SnGe₂ in I4₁/amd, #141, P in dilute solid solution by DFT-r2SCAN → heat of solution of P 0.38 eV, heat of solution of P at saturation 0.49 eV, change of volume by one atom of P 0.8 Å³, excess of the heat at saturation over that from the element 0.11 eV
RhPt₂Si₆ in Immm, #71, P in dilute solid solution by DFT-r2SCAN → heat of solution of P 0.69 eV, heat of solution of P at saturation 1.35 eV, change of volume by one atom of P 0.9 Å³, excess of the heat at saturation over that from the element 0.66 eV